Computed values

bare (-111) surface of monoclinic HfO2, N atom (bonded to 3 H, and to Hf of the surface; donating an H bond to O) of intact adsorbed NH3, coverage 0.76 per nm²
functional: r2SCAN ΔSCF on r2SCAN+rVV10 geometries
remark: its lab check passed, but had no case like this
N 1s BE (vs. E_vac of the adsorbate-free surface, one-point calibration to experiment): 405.69 eV

α-cristobalite SiO2(101) with 4.9 single silanols per nm², N atom (in a molecule with no bond to the surface; bonded to 2 H and N; accepting an H bond from O; one of 2 alike) of intact adsorbed N2H4, coverage 0.61 per nm²
functional: HSE06 ΔSCF on r2SCAN+rVV10 geometries
remark: its lab check passed, but had no case like this
N 1s BE (vs. E_vac of the adsorbate-free surface, one-point calibration to experiment): 406.77 eV

H/Si(100)-(2×1) (1 ML, one H per dimer atom), N atom (in N2, which has no bond to the surface; bonded to N; one of 2 alike) of reacted N2O (split into N2 (with no bond to the surface) and O (on Si)), coverage 0.85 per nm²
functional: HSE06 ΔSCF on r2SCAN+rVV10 geometries
remark: other products may be lower; less sure, as electrons probably drifted into a level that the hole pulls down; a charge-transfer final state, so the main line may lie higher
N 1s BE (vs. E_vac of the adsorbate-free surface, one-point calibration to experiment): 406.47 eV

bare TiN(100), N atom (in C6H18N3Sn; bonded to 2 C and Sn, and to Ti of the surface; one of 2 alike) of reacted Sn(NMe2)4 (split into C6H18N3Sn (on Ti) and C2H6N (on Ti)), coverage 0.86 per nm²
functional: PBEsol ΔSCF on r2SCAN+rVV10 geometries
remark: its lab check passed, but had no case like this; other products may be lower; the hole is probably overscreened in this small cell
Fermi-referenced N 1s XPS binding energy calibrated to a single measured peak: 398.88 eV
binding energy offset of the nitrogen 1s photoemission peak from the substrate's own peak: 1.45 eV

clean β-Si3N4(0001) slab, surface N atom (bonded to 2 Si, and to Si of the adsorbate; 0.2 Å below the adsorbate-free surface's top heavy atom) beside intact adsorbed SiCl4, coverage 0.67 per nm²
functional: PBEsol ΔSCF on r2SCAN+rVV10 geometries
remark: its lab check passed, but had no case like this; the surface is metastable, as it has a lower form; at best metastable, as a reacted form is lower
N 1s BE (vs. E_vac of the adsorbate-free surface, one-point calibration to experiment): 403.86 eV
binding energy offset of the nitrogen 1s photoemission peak from the substrate's own peak: 1.04 eV

bare (010) surface of NiSi (space group Pnma, b < a and b < c), N atom (bonded to N) of intact adsorbed N2, coverage 0.89 per nm²
functional: r2SCAN ΔSCF on r2SCAN+rVV10 geometries
remark: its lab check passed, but had no case like this; the thin slab distorts; the surface is metastable, as it has a lower form
Fermi-referenced N 1s XPS binding energy calibrated to a single measured peak: 399.58 eV

gaseous N,N'-dimethylacetamidine (HMe-amd), N atom (bonded to H and 2 C), isolated molecule
functional: HSE06 ΔSCF on r2SCAN+rVV10 geometries
N 1s photoelectron peak position on a vacuum-referenced binding-energy scale calibrated with one experimental line: 405.13 eV
XPS chemical shift of N 1s vs. N bonded to 3 H in NH3(g): -0.39 eV

clean (110) surface of RuAl, N atom (in C6H18N3Si; bonded to 2 C and Si; N-C 1.42 to 1.46 Å, N-Si 1.81 Å) of reacted SiH(NMe2)3 (split into C6H18N3Si (on Ru) and H (on Ru)), coverage 1.00 per nm²
functional: PBEsol ΔSCF on r2SCAN+rVV10 geometries
remark: its lab check passed, but had no case like this; other products may be lower
Fermi-referenced N 1s XPS binding energy calibrated to a single measured peak: 398.30 eV

(0001) face of AlN with three quarters of its outermost aluminum atoms bound to OH and the remainder to H2O
functional: PBEsol ΔSCF on r2SCAN+rVV10 geometries
remark: its lab check passed, but had no case like this; the slab has an unscreened polarization field; the surface is metastable, as it has a lower form
binding energy E_b of the 1s level of interior nitrogen approximately 5 Å deep (with respect to the vacuum level, aligned to one measured peak): 401.90 eV

Ru(0001), with a full layer of H in fcc hollows, N atom (in C9H24NO3Si, which has no bond to the surface; bonded to 3 H and C; donating an H bond to O) of reacted (3-aminopropyl)triethoxysilane (turned into C9H24NO3Si (with H from the slab, with no bond to the surface)), coverage 0.63 per nm²
functional: PBEsol ΔSCF on r2SCAN+rVV10 geometries
remark: its lab check passed, but had no case like this; other products may be lower; a charge-transfer final state, so the main line may lie higher
Fermi-referenced N 1s XPS binding energy calibrated to a single measured peak: 401.80 eV

clean α-Al2O3(0001), N atom (bonded to 2 C and Si, and to Al of the surface; one of 2 alike) of intact adsorbed SiH(NMe2)3, coverage 0.73 per nm²
functional: PBEsol ΔSCF on r2SCAN+rVV10 geometries
remark: its lab check passed, but had no case like this
N 1s BE (vs. E_vac of the adsorbate-free surface, one-point calibration to experiment): 405.50 eV

amorphous InGaZnO4 bearing 6.9 OH groups per square nanometer, N atom (bonded to 2 C and Hf; one of 2 alike) of intact adsorbed HfCp(NMe2)3, coverage 0.86 per nm²
functional: r2SCAN ΔSCF on r2SCAN+rVV10 geometries
remark: its lab check passed, but had no case like this; one small patch, and a learned potential made the glass; the surface is metastable, as it has a lower form
N 1s BE (vs. E_vac of the adsorbate-free surface, one-point calibration to experiment): 402.57 eV

TiN(001)/a-Al2O3/TiN(001) (+5.2 O/nm²), N atom (bonded to 5 Ti at 2.04 to 2.17 Å; 4.0 Å from the defect's centre; in the electrode's outer plane) at La on Al's site (3.6 Å into the amorphous Al2O3 from the electrode's outer plane) in a stack
functional: LAK ΔSCF on r2SCAN geometries
remark: atoms' shifts narrowly missed their lab check; one small model of the interface; the stack has a lower, rebuilt form; includes a wider rearrangement of the stack; atoms move off their sites
XPS binding energy of N 1s with respect to the Fermi level, calibrated to a single experimental line: 396.22 eV
N 1s core-level shift relative to the mean binding energy inside the defect-free electrode: -1.02 eV

adsorbate-free Mo (110) facet, N atom (in C10H24MoN3; bonded to C and Mo, and to 2 Mo of the surface; one of 2 alike) of reacted Mo(NtBu)2(NMe2)2 (split into C10H24MoN3 (on Mo) and C2H6N (on Mo)), coverage 0.65 per nm²
functional: RPBE ΔSCF on r2SCAN+rVV10 geometries
remark: its lab check passed, but had no case like this; other products may be lower
Fermi-referenced N 1s XPS binding energy calibrated to a single measured peak: 397.65 eV

clean (100) surface of MgO, N atom (bonded to 2 C and Ti, and to Mg of the surface; N-C 1.46 Å, N-Ti 1.96 Å, N-surface Mg 2.36 Å) of intact adsorbed Ti(NMe2)4, coverage 0.71 per nm²
functional: HSE06 ΔSCF on r2SCAN+rVV10 geometries
remark: its lab check passed, but had no case like this
N 1s BE (vs. E_vac of the adsorbate-free surface, one-point calibration to experiment): 402.81 eV

bare GaN(10-10), surface N atom (bonded to 3 Ga, and to C of the adsorbate; 0.1 Å above the adsorbate-free surface's top heavy atom) beside reacted InMe3 (split into CH3In (on Ga and N), CH3 (on N) and CH3 (on Ga)), coverage 1.01 per nm²
functional: HSE06 ΔSCF on r2SCAN+rVV10 geometries
remark: its lab check passed, but had no case like this; other products may be lower
N 1s BE (vs. E_vac of the adsorbate-free surface, one-point calibration to experiment): 402.79 eV
binding energy offset of the nitrogen 1s photoemission peak from the substrate's own peak: 1.00 eV

clean Si-Co-Si trilayer-terminated CoSi2(111), N atom (in C8H21N2Si; bonded to 2 C and Si, and to Si of the surface; one of 2 alike) of reacted SiH2(NEt2)2 (split into C8H21N2Si (on Co and Si) and H (on Co)), coverage 0.91 per nm²
functional: PBEsol ΔSCF on r2SCAN+rVV10 geometries
remark: its lab check passed, but had no case like this; other products may be lower
Fermi-referenced N 1s XPS binding energy calibrated to a single measured peak: 399.51 eV

a-Al2O3 on a-InGaZnO4, added N atom (bonded to 3 Al at 1.82 to 2.00 Å and 1 In at 2.16 Å; 2.6 Å into the amorphous Al2O3 from the interface) at an O vacancy with added N (charge -1; 2.6 Å into the amorphous Al2O3 from the interface) in a stack
functional: PBEsol ΔSCF on HSE06 geometries
remark: atoms' shifts narrowly missed their lab check; one small model of the interface; includes a wider rearrangement of the stack
N 1s binding energy relative to the valence band maximum of amorphous InGaZnO4, calibrated to one measured peak: 394.76 eV

a-Al2O3 on a-InGaZn4O7, added N atom (bonded to 1 H at 1.00 Å, 1 Ga at 1.88 Å, 1 Al at 1.90 Å and 1 Zn at 1.95 Å; 0.4 Å into the amorphous Al2O3 from the interface) at an O vacancy with added NH (charge 0; at the interface) in a stack
functional: r2SCAN ΔSCF on HSE06 geometries
remark: atoms' shifts narrowly missed their lab check; one small model of the interface; includes a wider rearrangement of the stack; atoms move off their sites
N 1s binding energy relative to the valence band maximum of amorphous InGaZn4O7, calibrated to one measured peak: 395.69 eV

adsorbate-free Rh (111) facet, N atom (in H3N2; bonded to H and N, and to 2 Rh of the surface) of the adsorbed product of the step N2H4 → NHNH2* + H* (N2H4 dissociates at a bond to H), coverage 1.01 per nm²
functional: r2SCAN ΔSCF on r2SCAN+rVV10 geometries
remark: the product may have lower forms
Fermi-referenced N 1s XPS binding energy calibrated to a single measured peak: 399.27 eV

adsorbate-free Ir (111) facet, N atom (in NH2; bonded to 2 H, and to 2 Ir of the surface) of the adsorbed product of the step NH3 → NH2* + H* (NH3 dissociates at a bond to H), coverage 0.98 per nm²
functional: PBEsol ΔSCF on r2SCAN+rVV10 geometries
remark: the product may have lower forms
Fermi-referenced N 1s XPS binding energy calibrated to a single measured peak: 398.54 eV

gaseous methyl isocyanide (CNMe), N atom (bonded to 2 C), isolated molecule
functional: HSE06 ΔSCF on r2SCAN+rVV10 geometries
N 1s photoelectron peak position on a vacuum-referenced binding-energy scale calibrated with one experimental line: 406.64 eV
XPS chemical shift of N 1s vs. N bonded to 3 H in NH3(g): 1.12 eV

bare NiAl(110), N atom (bonded to 2 C and Zr; one of 2 alike) of intact adsorbed Zr(NMe2)4, coverage 1.08 per nm²
functional: RPBE ΔSCF on r2SCAN+rVV10 geometries
remark: its lab check passed, but had no case like this; the hole is probably overscreened in this small cell
Fermi-referenced N 1s XPS binding energy calibrated to a single measured peak: 398.09 eV

clean (100) facet of the cubic polymorph of TaN (distorted structure), N atom (bonded to N, and to Ta of the surface) of intact adsorbed N2O, coverage 0.65 per nm²
functional: r2SCAN ΔSCF on r2SCAN+rVV10 geometries
remark: its lab check passed, but had no case like this; the thin slab distorts; the surface is metastable, as it has a lower form; the slab is probably too thin, so it may be 0.4 eV off; at best metastable, as a reacted form is lower
Fermi-referenced N 1s XPS binding energy calibrated to a single measured peak: 397.18 eV
binding energy offset of the nitrogen 1s photoemission peak from the substrate's own peak: -1.24 eV
initial-state contribution to the substrate-referenced nitrogen 1s binding-energy shift: -1.43 eV
final-state term of ΔE_B(N 1s) relative to the substrate peak: 0.19 eV

gaseous ethylenediamine, N atom (bonded to 2 H and C; N-C 1.47 Å), isolated molecule
functional: r2SCAN ΔSCF on r2SCAN+rVV10 geometries
N 1s photoelectron peak position on a vacuum-referenced binding-energy scale calibrated with one experimental line: 404.97 eV
XPS chemical shift of N 1s vs. N bonded to 3 H in NH3(g): -0.55 eV
initial-state part of BE(N 1s) − BE(1s of N bonded to 3 H in NH3 gas): 0.16 eV
screening contribution to the N 1s binding energy shift with respect to N bound to 3 H atoms in gaseous NH3: -0.71 eV

monoclinic HfO2(001) between TiN(111) electrodes, N atom (bonded to 6 Ti at 2.10 to 2.18 Å; 3.6 Å into the electrode from the electrode's outer plane) in a stack
functional: PBEsol ΔSCF on r2SCAN geometries
remark: atoms' shifts narrowly missed their lab check; one small model of the interface
XPS binding energy of N 1s with respect to the Fermi level, calibrated to a single experimental line: 397.33 eV
N 1s core-level shift relative to the mean binding energy inside the electrode: 0.00 eV
N 1s XPS shift (initial-state part, referenced to the average peak position inside the electrode): 0.00 eV
core-hole screening contribution to the N 1s binding energy shift from the average line position inside the electrode: 0.00 eV